Pt(111) (bare) versus SiOCH, represented by methylated amorphous SiO₂ with 2.8 Si–CH₃ and 1.4 OH per nm², initial uptake of tricarbonyl(2,3-dimethylbutadiene)ruthenium with no inhibitor, precursor at 10 Pa | transition-state theory on rev-vdW-DF2//r2SCAN+rVV10 (no better than guessing on published processes) (remark: this method missed its lab check on sticking probabilities; first steps on ideal surfaces, not a film's selectivity; one patch of a glass that a learned potential made; the limits are for a further step that takes 1 s or no time; the slab may have a lower form; this approach missed its lab check on selectivity; uptake on Pt(111) may be too high; uptake on SiOCH may be too low) | lower bound on the uptake rate on Pt(111) relative to that on SiOCH at 250 °C, as log10: 12.6 | lower bound on the uptake rate on Pt(111) relative to that on SiOCH at 350 °C, as log10: 11.6 | upper bound of log_10(r_Pt(111)/r_SiOCH), r = uptake rate, at 250 °C: 15.0 | upper bound of log_10(r_Pt(111)/r_SiOCH), r = uptake rate, at 350 °C: 14.0